Simulation summary

According to PET-MAD-S 1.6+D3(BJ) (machine-learned potential), MgInAlO4 [R3m] (+3% uniaxial strain along [0001]) has an average lattice thermal conductivity at 300 K of 23.50 W m⁻¹ K⁻¹, a lattice contribution to the thermal conductivity normal to the c axis at 300 K of 29.44 W m⁻¹ K⁻¹, a κph ∥ c at 300 K of 11.62 W m⁻¹ K⁻¹ and a mean phonon thermal conductivity κph at 300 K, excluding phonon-isotope scattering of 23.69 W m⁻¹ K⁻¹.

According to vdW-DF2, ordered Rb0.5Li0.5Br [Immm] (-0.75% uniaxial strain along [100]) has an elastic strain energy of 0.154 meV per atom and a tension-positive uniaxial stress of -0.178 GPa.

At the r2SCAN+D3(BJ) level, ordered Ga0.2Al0.8N [I-4] (remark: doubtful: it includes the strain energy of another functional's geometry) shows a formation energy of -1.43 eV per atom.

According to SevenNet-l3i5 (machine-learned potential), NbAlPbSrO6 [F-43m] has a bulk modulus B of 167 GPa.

According to LDA, WVS4 [Amm2] (remark: doubtful: it includes the strain energy of another functional's geometry) has a formation energy of -1.04 eV per atom.

At the HSE06+D3(BJ) level, Hf2TiTe6 [P-3m1] (+2% biaxial strain in the (0001) plane, other dimensions held) (remark: doubtful) shows an elastic strain energy of 7.111 meV per atom.

At the r²SCAN level, MgLu3Y2 [P4/mmm] shows a mean density of states in a window of roughly ±0.2 eV centred on EF of 1.365 states/eV per atom.

At the r²SCAN level, SnPb2MgS4 [P2/m] shows a mean S–neighbor distance (6 nearest neighbors) of 2.884 Å.

According to PET-OMAD-S (machine-learned potential), ordered Sn0.5Si0.5O2 [P2/c] has an arithmetic mean of the Voigt and Reuss shear moduli of 119.2 GPa, a Hill-averaged Young's modulus of 305.3 GPa, a VRH Poisson's ratio of 0.280, an aggregate compressional wave velocity VP of 8.052 km/s, a speed of sound (shear waves, polycrystal) of 4.451 km/s and a Debye temperature from elastic wave velocities of 692.5 K.

At the r²SCAN level, ZnCdMg2Se3S [Cm] shows an average volume per atom of 25.0 Å³ per atom.

According to r2SCAN+SOC, GaZn2Pt [P63/mmc] has a mean density of states in a window of roughly ±0.2 eV centred on EF of 0.210 states/eV per atom.

According to HSE06+D3(BJ), NbOClBr2 [C2] (remark: without LO-TO splitting) has a maximum zone-center phonon frequency (no LO-TO splitting) of 697 cm⁻¹.

At the PBEsol level, AlCu [Cmme] (remark: doubtful) shows a mean density of states in a window of roughly ±0.2 eV centred on EF of 0.258 states/eV per atom.

At the TASK level, Ca2SbH [P4/nmm] shows a hole effective mass (harmonic mean over directions) of 0.539 m₀.

According to r²SCAN, HgTi [Pmma] (on the lattice of TiAu) has a mean density of states in a window of roughly ±0.2 eV centred on EF of 1.070 states/eV per atom and a Fermi velocity averaged over the Fermi surface of 2.378 10⁵ m/s.

At the HSE06 level, Pd3Mo [Pmmn] shows a mean density of states in a window of roughly ±0.2 eV centred on EF of 0.520 states/eV per atom, an arithmetic mean of the Voigt and Reuss shear moduli of 81.07 GPa, a Hill-averaged Young's modulus of 217.9 GPa, a VRH Poisson's ratio of 0.344, an aggregate compressional wave velocity VP of 5.381 km/s and a speed of sound (shear waves, polycrystal) of 2.625 km/s.

According to WC, Co2NbB2 [I4/mmm] has a calculated band-gap energy of 0.00 eV.

According to HSEsol+SOC, CoFeMn2Ba2P4 [C222] has a calculated band-gap energy of 0.00 eV.

According to LDA, Sb2Se2Te [R-3m] (remark: without LO-TO splitting) has a maximum zone-center phonon frequency (no LO-TO splitting) of 191 cm⁻¹.

According to LDA, Bi3Cd4Na2K2As [I4mm] (remark: doubtful: it includes the strain energy of another functional's geometry) has a formation energy of -0.28 eV per atom.

At the r²SCAN level, InZrTe [P4/nmm] shows a density of 6.112 g/cm^3, a mean distance to the closest neighbouring atom of 3.089 Å, an a of 4.370 Å, a c-axis lattice parameter of 9.492 Å and a mean distance d_avg of the 5 nearest atoms from the In site of 3.378 Å.

According to PBEsol, SnZrO4 [Cmmm] has a static dielectric constant ε0 of 19.9.

According to PET-OMat-S (machine-learned potential), Na2GeBr2Cl2 [Cmmm] (+3% uniaxial strain along [010], other dimensions held) has an elastic strain energy of 2.240 meV per atom and a tension-positive uniaxial stress of 0.836 GPa.

According to PBEsol, PtV [P4/mmm] (+1% uniaxial strain along [001]) has a lowest optical-branch frequency at the BZ center (negative for an imaginary mode) of 170.7 cm⁻¹.